Calculated properties

Crystal; Case; Theory; Formation energy [eV]
AlB2-type ZrB₂; V(Zr)⁰ center, 24-atom supercell, B-rich conditions; PBEsol; 3.03